DFT results

Q: What does r²SCAN give for SrLaZn10 [Pmmm]?
A: The elastic tensor component C$_{44}$ is 27.1 GPa, the elastic tensor component C$_{55}$ is 54.1 GPa and the elastic tensor component C$_{66}$ is 53.6 GPa.

Task: estimate the r²SCAN+U+rVV10 result for Cr(NH3)4(OH)Cl2·2H2O [P-1].
Answer: m$_e$* 8.60 m0

Task: estimate the r²SCAN result for Ca$_3$Ni$_2$Zn$_7$ [R-3m].
Answer: Ni 3d electron count per atom (filled states) 9.1, occupied Ni 3d band centre relative to E$_F$ -1.60 eV, Zn 3d electron count per atom (filled states) 10 and occupied Zn 3d band centre relative to E$_F$ -7.44 eV

Q: What does r²SCAN give for Sc$_6$Rh$_5$Ga [Immm]?
A: The principal component of the electric field gradient at the gallium site is -0.63 ×10²¹ V/m², the Ga quadrupolar asymmetry parameter η$_Q$ is 0.86, the magnitude of e²qQ/h at the Ga site is 2.60 MHz and the maximum gallium nuclear quadrupole resonance (NQR) frequency is 1.45 MHz.

Task: estimate the r²SCAN result for RbC3O3 [C2/m].
Answer: hole effective mass at 4 degrees from the crystallographic a direction 3.4 m0, m$_h$* (∥ b) 8.2 m0 and hole eff. mass (4° from ab-plane normal) 21 m0

In experiments on Mg2SiO4 (forsterite, Pnma), the band gap is 8.4 eV (single crystal).
Task: estimate the HSE result for dimagnesium silicate [I-42d].
Answer: calculated band gap 6.39 eV

Q: What does r²SCAN give for Ba$_2$ZnIn$_3$Ga$_4$ [P-4m2]?
A: The mean atoms-in-molecules (AIM) charge on Ba is 1.23 e, the mean atoms-in-molecules (AIM) charge on Zn is -0.15 e, the mean atoms-in-molecules (AIM) charge on In is -0.21 e and the mean atoms-in-molecules (AIM) charge on Ga is -0.42 e.

Task: estimate the r²SCAN+rVV10 result for RbLuCuSe$_3$ [Cmcm].
Answer: ρλ along the worst axis 102 ×10⁻¹⁶ Ω m²

Task: estimate the r²SCAN result for Ba$_2$Rh$_3$IrSb$_4$ [P-4m2].
Answer: electronic density of states at the Fermi level N(E$_F$) 0.50 per eV per atom

Q: What does r²SCAN give for Rb2Al2O(OH)6 [Aea2]?
A: The m$_e$* is 0.47 m0.

Task: estimate the r²SCAN result for Cu$_{15}$Zn [P4/mmm].
Answer: width of the hyperbolic frequency range 0.00 eV and average interband ε₂ between 800 and 2500 nm 5.9

Q: What does r²SCAN+rVV10 give for CuInZrTe3 [Cmcm]?
A: The principal component of the electric field gradient at the copper site is 0.85 ×10²¹ V/m², the Cu quadrupolar asymmetry parameter η$_Q$ is 0.17, the magnitude of e²qQ/h at the Cu site is 4.54 MHz, the maximum copper nuclear quadrupole resonance (NQR) frequency is 2.28 MHz, the principal component of the electric field gradient at the indium site is -1.67 ×10²¹ V/m² and the In quadrupolar asymmetry parameter η$_Q$ is 0.45.

Q: What does r²SCAN+rVV10 give for NaTlBaCl6 [P312]?
A: The Tl 6s electron count per atom (filled states) is 1.0, the occupied Tl 6s band center relative to the valence band maximum is -5.33 eV, the Tl 6p electron count per atom (filled states) is 1.3, the Ba 5p electron count per atom (filled states) is 6.0, the occupied Ba 5p band center relative to the valence band maximum is -10.42 eV and the Cl 3p electron count per atom (filled states) is 5.6.

Q: What does r²SCAN give for Sc2CrH6 [Fm-3m]?
A: The m$_e$* is 0.66 m0.

Q: What does r²SCAN give for GdZrAu$_2$Ga$_2$ [P-6m2]?
A: The Au 5d electron count per atom (filled states) is 9.5, the occupied Au 5d band centre relative to E$_F$ is -5.37 eV, the Ga 4s electron count per atom (filled states) is 1.2, the occupied Ga 4s band centre relative to E$_F$ is -6.98 eV, the Ga 4p electron count per atom (filled states) is 2.5 and the occupied Ga 4p band centre relative to E$_F$ is -3.00 eV.

Q: What does r²SCAN give for PtCuSb$_4$ [P2$_1$/c]?
A: The Pt 5d electron count per atom (filled states) is 9.0, the occupied Pt 5d band centre relative to E$_F$ is -4.05 eV, the Cu 3d electron count per atom (filled states) is 9.7, the occupied Cu 3d band centre relative to E$_F$ is -3.74 eV, the Sb 5s electron count per atom (filled states) is 1.8 and the occupied Sb 5s band centre relative to E$_F$ is -9.37 eV.